ZrMoNbN3 in P3m1, No. 156 | vdW-DF3-opt1 | density of states within about 0.2 eV of the Fermi level: 0.518 states/eV per atom